compound  space group  system  method  remark  result  observed
CrN  I4/mmm  -1.5% biaxial strain in the (001) plane  DFT-PBEsol  -  unit cell dimension a 2.841 Å; lattice constant c 4.078 Å; ρ 6.662 g/cm^3; mean nearest-neighbor separation 2.009 Å; smallest first-neighbour distance of chromium 2.009 Å; longest Cr–neighbour distance in the first coordination sphere 2.039 Å  unstrained CrN (fcc, Fm-3m): density 6.12 g/cm³
orthorhombic Bi2NbTa  Imm2, No. 44  -  PET-MAD-S 1.6 (machine-learned potential)  without LO-TO splitting  highest phonon wavenumber at q = 0 (without LO–TO splitting) 230 cm⁻¹  -
cubic Ni3MgK4F12  Im-3m, No. 229  -  DFT (r2SCAN)  -  total magnetic moment per atom 0.10 μ_B/atom  -
orthorhombic TaAlLi4O6  Amm2, No. 38  -  PET-MAD-S 1.6 (machine-learned potential)  -  average volume per atom 10.5 A^3/atom  -
tetragonal WMoO6  P4mm, No. 99  -2.4% biaxial strain in the (001) plane  DFT (LDA)  -  average volume per atom 13.1 A^3/atom  -
monoclinic SnTi2Pb3O9  Cm, No. 8  +1.5% biaxial strain in the (001) plane, other dimensions held  DFT-PBE  -  mean nearest-neighbor separation 2.026 Å; smallest first-neighbour distance of oxygen 1.726 Å; longest O–neighbour distance in the first coordination sphere 2.093 Å  -
defect chalcopyrite Ga2ZnS4  -  +1% uniaxial strain along [100]  DFT-PBEsol  -  hole effective mass (harmonic mean over directions) 0.540 m0; E_strain 0.258 meV atom⁻¹; uniaxial stress σ (positive in tension) 0.492 GPa  -
corundum-type Cr2O3  -  -  DFT-PBEsol  doubtful: the k-points may have missed a band edge, or a crossing of bands  conduction-band effective mass 1.88 m0  -
cubic perovskite HfSrS3  -  -  GW (G0W0 from PBE)  -  computed electronic band gap 1.37 eV  -
monoclinic Ir4GeSi3  Pm, No. 6  -  DFT-PBEsol  -  computed electronic band gap 0.00 eV  -
SrGa2Se4  Cccm  +2.4% biaxial strain in the (010) plane, other dimensions held  DFT (LDA)  -  conduction-band effective mass 0.37 m0  -
rhombohedral Zn3Cd2Mg2O7  R3m, No. 160  -2.4% biaxial strain in the (0001) plane  BLYP+D3  -  average volume per atom 13.4 A^3/atom  -
tetragonal Sc2Ba3S6  I4/mmm, No. 139  -  DFT-PBE  -  conduction-band effective mass 1.00 m0  -
orthorhombic SnBa2O4  Pnma, No. 62  -  vdW-DF-cx  -  conduction-band effective mass 0.40 m0  -
tetragonal Ni3Pd3CoMn  P-4m2, No. 115  +1% biaxial strain in the (001) plane  DFT-PBEsol  -  ε⊥ (normal to the (001) plane) -1.153 %  -
trigonal CoFeO2  P3m1, No. 156  -0.75% uniaxial strain along [0001]  MACE-MPA-0 (machine-learned potential)  -  average volume per atom 10.6 A^3/atom  -
tetragonal perovskite SnSrO3  -  +3% biaxial strain in the (100) plane, other dimensions held  DFT-PBEsol  -  conduction-band effective mass 0.28 m0  -
rhombohedral InGa2N3  R3, No. 146  -0.8% uniaxial strain along [0001]  HSE06@PBE  -  computed Eg^dir 1.975 eV  -
tetragonal In2PAs  P-4m2, No. 115  -  PET-OMat-S (machine-learned potential)  without LO-TO splitting  highest phonon wavenumber at q = 0 (without LO–TO splitting) 282 cm⁻¹  -
tetragonal rutile SnO2  -  +0.8% biaxial strain in the (001) plane  PBE+D3(BJ)  -  conduction-band effective mass 0.17 m0  unstrained SnO2 (P42/mnm): electron mass 0.3 m_e (density-of-states)
hexagonal MoTiN2  P63/mmc, No. 194  -  DFT (r2SCAN)  -  elastic stiffness constant C33 787.7 GPa; elastic stiffness constant C44 223.7 GPa; Hill-averaged Poisson ratio 0.230; speed of sound (longitudinal, polycrystalline) 9.153 km s⁻¹; polycrystalline transverse sound velocity 5.422 km s⁻¹; elastic Debye temperature θD 835.3 K  -
monoclinic H2PbNi2As2O10  C2/m, No. 12  -  PET-OMat-S (machine-learned potential)  not the ground state; without LO-TO splitting  highest phonon wavenumber at q = 0 (without LO–TO splitting) 3422 cm⁻¹  -
In3AlP2N2  Ima2  -  PET-MAD-S 1.6 (machine-learned potential)  -  average volume per atom 18.9 A^3/atom  -
rhombohedral ZnMg6O7  R-3m, No. 166  +1.6% uniaxial strain along [0001]  DFT-PBE  -  average volume per atom 9.8 A^3/atom  -
tetragonal LaC2  -  at 6 GPa  DFT-PBE  -  dilatation ΔV/V -5.751 %  -
tetragonal TiSnBa2O6  P4/mmm, No. 123  +1% biaxial strain in the (110) plane  DFT-PBEsol  -  E_strain 2.519 meV atom⁻¹; direction-averaged in-plane stress σip (positive for tension) 3.289 GPa  -
orthorhombic Nb2O5  Pmmn, No. 59  -  DFT-PBEsol  -  formation enthalpy -2.76 eV atom⁻¹  Nb2O5 (high-temperature form, P2/m): formation enthalpy -454 kcal/mol (298 K)
willemite-II Si3N4  -  +1.6% uniaxial strain along [001]  GFN1-xTB (tight binding)  -  E_strain 1.627 meV atom⁻¹; uniaxial stress σ (positive in tension) 3.168 GPa  -
trigonal BAl3N4  P3m1, No. 156  -  DFT-PBE  without LO-TO splitting  highest phonon wavenumber at q = 0 (without LO–TO splitting) 1085 cm⁻¹  -
orthorhombic VTi2HfSi4  Pmmm, No. 47  -  optB86b-vdW  -  near-Fermi-level density of states (DOS, window half-width ≈ 0.2 eV) 0.594 states/eV per atom  -
orthorhombic HfGeSi2O8  Pmmm, No. 47  -  DFT-PBE  -  hole effective mass (harmonic mean over directions) 1.826 m0  -
orthorhombic Ge3Si3C2  Pmm2, No. 25  +3.6% biaxial strain in the (001) plane  DFT-PBEsol  -  average volume per atom 16.2 A^3/atom  -